At the HSE level, Te incorporated on the Cl sublattice (site 3 of 4) in SrCl₄ in P1̄ (1 in 24) (remark: doubtful: it includes the strain energy of another functional's geometry) shows a ΔE_sub of 0.37 eV.

At the AM05 level, In incorporated on the Pd sublattice (site 2 of 2) in Pd₃PtTe₈ in P3̄m1 (1 in 9) (remark: doubtful: it includes the strain energy of another functional's geometry) shows a ΔE_sub of 0.69 eV.

According to r²SCAN, Cl incorporated on the C sublattice in InNi₃C in R3̄m (1 in 7) has a ΔE_sub of 1.33 eV.

According to rVV10, Se incorporated on the Te sublattice (4-fold site) in PdTe₄ in Pmna (1 in 32) has a ΔE_sub of 0.09 eV.

According to MACE-MPA-0 (machine-learned potential), Sb incorporated on the P sublattice (next to 3 Al and 1 In) in ordered In₀.₂₅Al₀.₇₅P₀.₅As₀.₅ in Cm (1 in 8) has a ΔE_sub of 0.92 eV.

According to r²SCAN, Li incorporated on the Cu sublattice (next to 3 Cu and 3 Si) in ordered CaCu₂Si₀.₅Ge₀.₅ in P3̄m1 (1 in 16) has a ΔE_sub of 0.06 eV.

At the mBEEF level, Cd substituting for Ag in CaPt4Ag in F-43m (1 in 8) (remark: doubtful: it includes the strain energy of another functional's geometry) shows a ΔE_sub of -0.53 eV.

At the GGA-PBEsol level, Ru incorporated on the Mn sublattice in Cu2Sb-type manganese aluminum germanide (1 in 8) shows a ΔE_sub of -0.29 eV.